Simulation summary

DFT (r2SCAN) predicts that a benitoite-type BaZrSi3O9(10-10) slab (remark: may be polar) has a specific surface energy of 1.62 J/m^2.

DFT (r2SCAN) predicts that a Sr3MgTa2O9(10-11) slab (space group P-3m1) has a specific surface energy of 1.34 J/m^2.

DFT (r2SCAN) gives the (21-30) surface of MnAl3 (space group P-6m2) a specific surface energy of 1.39 J/m^2.

r²SCAN+U predicts that a ZnFeRhO4(1 0 1) slab (space group Imma) has a specific surface energy of 1.44 J/m^2.

DFT (r2SCAN) predicts that a K2HfSi3O9(10-10) slab (space group P63/m) has a specific surface energy of 0.86 J/m^2.

r²SCAN+rVV10 predicts that an As4S3(2 1 0) slab (space group Pnma) has a specific surface energy of 0.16 J/m^2.

DFT (r2SCAN) predicts that a cotunnite-type SrH2(1 1 1) slab (space group Pnma) has a specific surface energy of 0.57 J/m^2.

DFT (r2SCAN) gives the (10-1) surface of Mn3Se2S4 (space group P21/c) (remark: may be polar) a specific surface energy of 0.56 J/m^2.